Simulation summary

PBEsol ΔSCF on r2SCAN+rVV10 geometries run on amorphous HfO2 with 6.7 F per nm², C atom (bonded to H, O and 2 C) of intact adsorbed iPrOH, coverage 0.84 per nm² (remark: its lab check passed, but had no case like this; one small patch, and a learned potential made the glass; the surface is metastable, as it has a lower form; a bond of the surface opens) finished: core-level C 1s binding energy (from the vacuum level of the adsorbate-free surface, calibrated to one measured line) = 292.53 eV
r2SCAN ΔSCF on r2SCAN+rVV10 geometries run on trimethylsilylated α-cristobalite SiO2(101) (2.4 OSiMe3/nm², 2.4 OH/nm²), C atom (in C5H5F3O2; bonded to 3 H and C) of reacted trifluoroacetylacetone (enol) (turned into C6H8F3O2 (with CH3 from the slab, on Si)), adsorption density 0.61 nm⁻² (remark: its lab check passed, but had no case like this; one of several forms of this termination; other products may be lower) finished: core-level C 1s binding energy (from the vacuum level of the adsorbate-free surface, calibrated to one measured line) = 290.16 eV
PBEsol ΔSCF on r2SCAN+rVV10 geometries run on β-Si3N4 (0001) surface without adsorbates, C atom (bonded to 3 H and C; C-C 1.53 Å) of intact adsorbed GaEt3, adsorption density 0.67 nm⁻² (remark: its lab check passed, but had no case like this; the surface is metastable, as it has a lower form; partly dissociated, with a bond stretched by over 18%; at best metastable, as a reacted form is lower) finished: core-level C 1s binding energy (from the vacuum level of the adsorbate-free surface, calibrated to one measured line) = 290.69 eV